{"compound": "CeB4", "space_group": "P4/mbm, No. 127", "method": "PBEsol", "bulk modulus [GPa]": 191}
{"compound": "YGa6", "space_group": "P4/nbm, No. 125", "method": "r2SCAN+rVV10", "formation energy [eV/atom]": -0.36}
{"compound": "HfZrAs", "space_group": "Pnma, No. 62", "method": "r2SCAN", "formation energy [eV/atom]": -0.98}
{"compound": "SmInS3", "space_group": "Pmc21, No. 26", "system": "(010) surface plane", "method": "r2SCAN+rVV10", "surface energy [J/m2]": 0.55}
{"compound": "Sc2PtGe", "space_group": "Amm2, No. 38", "system": "neutral point defect V_Pt, Pt-rich growth conditions", "method": "r2SCAN", "formation energy [eV]": 2.73}
{"compound": "Hf4TaN4", "space_group": "I4/m", "method": "PBEsol", "net magnetic moment [μB/atom]": 0.00}
{"compound": "MnFeAl", "space_group": "P4/nmm, No. 129", "method": "r2SCAN", "energy of the cheapest swap of two unlike atoms [eV]": 0.32}
{"compound": "BaTa2O6", "space_group": "P-31m, No. 162", "method": "HSE06", "theoretical band gap [eV]": 5.99, "experimental value": "BaTa2O6 (orthorhombic): band gap = 4.1 eV"}
{"compound": "PbGd2O2", "space_group": "I4/mmm, No. 139", "method": "r2SCAN", "largest atomic moment [μB]": 6.85, "magnetisation [T]": 0.00, "size of the spin polarisation at Fermi level [%]": 0.00, "lead of parallel spins over the best other order [meV per magnetic atom]": -9}
{"compound": "cubic Y2O3", "space_group": "Ia-3, No. 206", "method": "an optimally tuned hybrid (PBE-based, with a spin-orbit correction)", "theoretical excess of the least direct gap over the band gap, by the optimally tuned hybrid [eV]": 0.02}
{"compound": "Nd2ZnSb4", "space_group": "P-4m2, No. 115", "system": "(112) surface plane", "method": "r2SCAN+rVV10", "work function [eV]": 4.39}
{"compound": "orthorhombic AgInS2", "method": "r2SCAN+rVV10", "density [g/cm³]": 4.91, "energy above competing phases [meV/atom]": -10, "cohesive energy [eV/atom]": 3.53, "experimental value": "AgInS2 (chalcopyrite, I-42d): density = 4.97 g/cm³"}